First-principles data

Task: estimate the r²SCAN result for tetragonal NpSi2 (I41/amd, tetragonal).
Answer: formation energy -0.55 eV/atom